First-principles data

isolated C adatom on the bare TiN(100) surface / r2SCAN+rVV10 / adatom–N bond length (shortest) at the most stable site: 1.32 Å / vertical adatom height in the most favourable adsorption site, referenced to the clean surface's outermost atom: 1.08 Å / net atomic charge from Bader analysis at the most stable site: -0.22 e / adatom spin moment magnitude (Hirshfeld) at the preferred adsorption site: 0.00 μB
isolated N adatom on the bare GaN(10-10) surface / r2SCAN+rVV10 (remark: the adatom is metastable, as it's lower once it enters or rearranges the surface) / adatom–N bond length (shortest) at the most stable site: 1.29 Å / vertical adatom height in the most favourable adsorption site, referenced to the clean surface's outermost atom: 1.17 Å / net atomic charge from Bader analysis at the most stable site: -0.35 e / adatom spin moment magnitude (Hirshfeld) at the preferred adsorption site: 0.77 μB
individual Ru adatom on Ru(0001) with a 25% monolayer coverage of N / DFT (PBEsol) (remark: functionals disagree on its spin; the added element's arrangement is assumed) / shortest distance to an N atom at the transition state of the lowest-barrier hop: 1.85 Å / perpendicular height at the transition state for the most favourable hop, referenced to the clean surface's highest atom: 0.90 Å / Bader charge at the saddle point for the most favorable hop: 0.32 e / abs(μ_spin) on the adatom (Hirshfeld, easiest-hop saddle): 0.00 μB
isolated Cu adatom on the bare AlN(10-10) surface / r2SCAN+rVV10 / adatom–N bond length (shortest) at the most stable site: 1.90 Å / vertical adatom height in the most favourable adsorption site, referenced to the clean surface's outermost atom: 1.51 Å / net atomic charge from Bader analysis at the most stable site: -0.11 e / adatom spin moment magnitude (Hirshfeld) at the preferred adsorption site: 0.54 μB
isolated Ru adatom on Cu(100) covered with 0.25 ML of N / r2SCAN+rVV10 (remark: the added element's arrangement is assumed) / adatom–N bond length (shortest) at the most stable site: 1.73 Å / vertical adatom height in the most favourable adsorption site, referenced to the clean surface's outermost atom: 1.36 Å / net atomic charge from Bader analysis at the most stable site: 0.72 e / adatom spin moment magnitude (Hirshfeld) at the preferred adsorption site: 0.47 μB
lone ruthenium adatom on otherwise adsorbate-free β-Si3N4(0001) / r2SCAN+rVV10 (remark: the surface is metastable, as it has a lower form) / shortest distance to an N atom at the transition state of the lowest-barrier hop: 2.05 Å / perpendicular height at the transition state for the most favourable hop, referenced to the clean surface's highest atom: 0.44 Å / Bader charge at the saddle point for the most favorable hop: 0.75 e / abs(μ_spin) on the adatom (Hirshfeld, easiest-hop saddle): 1.30 μB